compound; space group; system; functional; computed band gap [eV]
Ir₃Ba₂O₈; C2/m, #12; +1.2% equibiaxial strain in (001); DFT (PBEsol); 0.00